Simulation summary

[PBEsol] gamma-VH2: average DOS within approximately ±0.2 eV of the Fermi level = 0.466 states/eV per atom, avg. Fermi velocity vF = 3.475 10⁵ m/s
[LDA] tetragonal zircon BiVO4: hole effective mass mh* harmonically averaged over directions = 0.743 m_0